First-principles data

We ran r2SCAN+rVV10 on an Al atom (in CH3AlCl; bonded to C and Cl, and to 2 O of the surface) of reacted AlMe2Cl (split into CH3AlCl (on Mo and O) and CH3 (on Mo)) on O(2×1)/Mo(110) with threefold-hollow adsorption at θ_O = 0.5 (coverage = 0.89/nm2) (remark: other products may be lower) and found that its aluminum–carbon bond length is 1.92 Å, its aluminum–chlorine bond length is 2.21 Å, its min. Al-O bond length (to surface) is 1.81 Å, its maximum Al–O bond distance to the substrate is 1.82 Å and its height relative to the topmost heavy atom of the surface before adsorption is 1.4 Å.